Computed values

amorphous InGaZnO4 (cooled at 3 K/ps), Ga atom (bonded to 4 O; to 5 O without the defect; 2.14 Å from the defect) at an O vacancy (charge +2; the missing O was bonded to 2 Ga and 2 Zn; nearest metals Ga at 2.1 Å, Zn at 2.2 Å, Zn at 2.3 Å, Ga at 2.3 Å and In at 3.4 Å)
functional: LAK on r²SCAN geometries
remark: such values missed their lab check; a learned potential made the glass
⁷¹Ga C_Q: 21.5 MHz